{"compound": "BiCsO2", "space_group": "Pma2", "method": "r2SCAN, static, by perturbation theory", "powder-averaged static d [pm/V]": 0.92, "largest static d for like polarisations [pm/V]": 1.11}